Q: What does DFT (r2SCAN) give for Ti4WRu3 (P4/mmm)?
A: The heat of formation is -0.62 eV/atom.